Computed values

CaSi(BO3)2 [R-3], F on O's site, in the growth that favours it most / r2SCAN with HSE06 band edges / defect formation energy at mid-gap: 1.14 eV
delafossite YCuO₂ [No. 166], F substitutional on O, optimal growth conditions for forming the defect / r2SCAN with HSE06 band edges (remark: further charges may be stable) / defect formation energy at mid-gap: 2.29 eV
Au3NbTe4 [P-43m], interstitial H, in the growth that favours it most / r2SCAN+rVV10 with HSE06 band edges / defect formation energy at mid-gap: 1.34 eV
Ga₃O₃(PO₄) [No. 160], Li in an interstitial position, optimal growth conditions for forming the defect / r2SCAN with HSE06 band edges / defect formation energy at mid-gap: 0.19 eV
BaY2O4 [Pnma], F on O's site, site 4c at 0.38 0.25 0.52, in the growth that favours it most / r2SCAN with HSE06 band edges / defect formation energy at mid-gap: -1.10 eV
BiInS₃ [No. 11], Sn substitutional on In, optimal growth conditions for forming the defect / r2SCAN+rVV10 with HSE06 band edges (remark: further charges may be stable) / defect formation energy at mid-gap: -0.07 eV
Ba₅Pt₂O₉ [No. 150], H in an interstitial position, optimal growth conditions for forming the defect / r2SCAN with HSE06 band edges / defect formation energy at mid-gap: 1.14 eV
Ba₃GeO₅ [No. 140], vacant O site, Wyckoff position 4c at (0, 0, 0), growth conditions giving the defect its lowest formation energy / r2SCAN with HSE06 band edges (remark: further charges may be stable; The perfect crystal gains by a distortion that a defect or a carrier set off in another calculation, so it is probably unstable at 0 K, and these numbers are for the undistorted form) / defect formation energy at mid-gap: 0.29 eV